crystal  space group  system  method  result
LiCrVO4  Imma  -  HSE  net magnetic moment μ 0.00 μB/atom
Ruddlesden-Popper Ca3Ru2O7  -  -  PBEsol+DMFT at 600 K  smaller of the magnetic-ion shares of the valence and conduction band edge states in DMFT, taken as 0 when no gap exists or a wide band sets it 0.00 %
ScAsTe  Pnma  -  r2SCAN+D4  ΔEf -1.13 eV/atom
RbLiBr2  Cmcm  -  r2SCAN+rVV10  bulk modulus 19 GPa
TiZn2Sn  P4/mmm  -  r²SCAN  ΔEf -0.21 eV/atom
SrMg2H6  P4/mmm  -  r²SCAN  ΔEf -0.41 eV/atom
Ba2CrO4  P21/c  -  r²SCAN  shear elastic modulus 29 GPa; modulus of elasticity 75 GPa
MnFeGa  Pnma  (010) surface  r²SCAN  workfunction 4.43 eV
Na2Li  P4/nmm  -  r²SCAN  D_calc 0.91 g/cc; energy relative to competing phases 17 meV atom⁻¹; cohesive energy of the solid 1.23 eV/atom; density of states at the Fermi energy 0.43 per eV per atom
CaPbTi2O6  R3  -  r²SCAN  shear elastic modulus 55 GPa; modulus of elasticity 146 GPa
ordered CdTe0.25Se0.75  Pmm2  -  r2SCAN+rVV10  D_calc 5.66 g/cc; energy relative to competing phases 8 meV atom⁻¹; cohesive energy of the solid 2.66 eV/atom
Rb2InGe4As7  Cm  -  r2SCAN+rVV10  D_calc 4.73 g/cc; energy relative to competing phases 38 meV atom⁻¹; cohesive energy of the solid 3.26 eV/atom; density of states at the Fermi energy 0.08 per eV per atom
CoAs2O6  P-31m  -  r2SCAN+U+rVV10  volume 9.8 A^3/atom
NbSbTe  C2/m  (20-1) surface  r2SCAN+rVV10  workfunction 4.82 eV
Zr5Mn  Cmmm  -  r²SCAN  D_calc 6.72 g/cc; energy relative to competing phases 114 meV atom⁻¹; cohesive energy of the solid 5.21 eV/atom; density of states at the Fermi energy 0.60 per eV per atom
Ba3Zr2O7  I4/mmm  -  Slack's formula on r2SCAN's elastic constants  κ_lat at room temperature from Slack's equation 10.2 W/m·K